transition-state theory on optB88-vdW//r2SCAN+rVV10 (no better than guessing on published processes) gives the initial uptake of tricarbonyl(trimethylenemethane)ruthenium after the inhibitor benzenethiol (100 Pa; a layer with a one-molecule gap in each cell wherever it stays) on pristine Ru(0001) against a methylated amorphous SiO2 model of SiOCH bearing 2.8 Si-CH3 and 1.4 OH groups per nm² (precursor at 10 Pa) (remark: r2SCAN+rVV10 missed its lab check on sticking probabilities; first steps on ideal surfaces, not a film's selectivity; one patch of a glass that a learned potential made; the slab may have a lower form; this approach missed its lab check on selectivity; uptake on Ru(0001) may be too high; uptake on SiOCH may be too low) an orders of magnitude by which uptake on Ru(0001) is faster than on SiOCH at 150 °C of 8.2.